GGA-PBEsol predicts that AuCl4Li3 (R3m) has a volume per atom of 21.1 Å³/atom. MACE-MPA-0 (machine-learned potential) gives LaPdPtGe2 (F222) (F222 order) a volume per atom of 19.7 Å³/atom. LDA gives AgBaHfLiS4 (P-42c) (remark: doubtful: it includes the strain energy of another functional's geometry) an E_f of -1.43 eV atom⁻¹. r²SCAN predicts that Cs2Te3 (Cmc2_1) (+1% uniaxial deformation along [100]) has an electron effective mass of 0.42 m_e. TM gives La3PbTe4 (Cmmm) a DOS within ~0.2 eV of EF of 0.708 states/eV per atom. WC predicts that AuBi3O6 (P2/m) has a computed min. direct gap of 1.085 eV. OFR2 predicts that Cu2HgS4Si (I-42m) (external pressure of 8 GPa) has a volume per atom of 17.5 Å³/atom. GGA-PBEsol predicts that Ag2CuIn (P3m1) (external pressure of 16 GPa) (remark: doubtful) has a DOS within ~0.2 eV of EF of 0.244 states/eV per atom and a mean carrier speed at the Fermi energy of 10.82 10⁵ m/s.